Computed values

SevenNet-l3i5 (machine-learned potential) run on SnSi2Ge3 (Pmn21), (100) surface, 8.2 Å film, hydrogen-capped finished: surface energy relative to the bulk and H2 molecules = 0.413 J/m²